1. gas-phase ion-pair formation e⁻ + Ir(EtCp)(C2H4) → Ir(C2H4)⁺ + EtCp⁻ + e⁻: r2SCAN-D4//ωB97X-D3(BJ) (remark: not checked against measurements) thermodynamic threshold energy at 0 K 9.88 eV
2. gas-phase dissociative ionization e⁻ + MoO2(OEt) → MoO2 + OEt⁺ (rearranged) + 2 e⁻: B2GP-PLYP-D3(BJ)//ωB97X-D3(BJ) (remark: not checked against measurements) thermodynamic threshold energy at 0 K 10.87 eV
3. the gas-phase ion-pair formation e⁻ + Co(EtCp) → Co⁺ + EtCp⁻ + e⁻: CCSD(T)//ωB97X-D3(BJ) (remark: not checked against measurements) thermodynamic threshold energy at 0 K 9.04 eV
4. the gas-phase dissociative ionization e⁻ + Ir(CO)(NH3) → Ir(NH3) + CO⁺ + 2 e⁻: B2GP-PLYP-D3(BJ)//ωB97X-D3(BJ) (remark: not checked against measurements; spin-contaminated) thermodynamic threshold energy at 0 K 17.79 eV
5. gas-phase dissociative electron attachment e⁻ + AlH2(OtBu) → AlH(OtBu) + H⁻: r2SCAN-D4//ωB97X-D3(BJ) (remark: not checked against measurements) thermodynamic threshold energy at 0 K 2.71 eV
6. the gas-phase dissociative electron attachment e⁻ + B(CF3)Cl2 → BCl2 + CF3⁻: ωB97M-V//ωB97X-D3(BJ) (remark: not checked against measurements) thermodynamic threshold energy at 0 K 2.58 eV
7. electron-attachment-induced cleavage of vapor-phase VO(NH2)3 into neutral V(NH2)3 and the atomic oxygen anion: r2SCAN-D4//ωB97X-D3(BJ) (remark: not checked against measurements) thermodynamic threshold energy at 0 K 5.32 eV
8. B⁻ formation from gaseous B(PH3) by electron attachment with loss of neutral PH3: B2GP-PLYP-D3(BJ)//ωB97X-D3(BJ) (remark: not checked against measurements; a ground state's spin is unsure) thermodynamic threshold energy at 0 K 0.18 eV
9. the gas-phase dissociative ionization e⁻ + SeH(OtBu) → SeH⁺ + OtBu + 2 e⁻: PBE0-D3(BJ)//ωB97X-D3(BJ) (remark: not checked against measurements) thermodynamic threshold energy at 0 K 11.89 eV
10. dissociative attachment process e + MnOF → F + MnO⁻ in the gas phase: ωB97M-V//ωB97X-D3(BJ) (remark: not checked against measurements; spin-contaminated) thermodynamic threshold energy at 0 K 3.45 eV
11. the gas-phase dissociative ionization e⁻ + RuClBr → RuCl + Br⁺ + 2 e⁻: ωB97M-V//ωB97X-D3(BJ) (remark: not checked against measurements; includes a large, rough spin-orbit shift) thermodynamic threshold energy at 0 K 14.88 eV
12. electron-attachment-induced cleavage of vapor-phase V(O)H2 into neutral V(O)H and the atomic hydrogen anion: PBE0-D3(BJ)//ωB97X-D3(BJ) (remark: not checked against measurements) thermodynamic threshold energy at 0 K 1.70 eV